Bi2Sb2Te3Se3, 2D form by PBEsol+D3 (remark: doubtful: it includes the strain energy of another functional's geometry) → ΔE_mix vs. isostructural 2D BiSbTe3 and 2D BiSbSe3 18.24 meV/atom